Calculated properties

## NdNiGe3 (I4mm)
DFT (r2SCAN) results
E_f: -0.57 eV/atom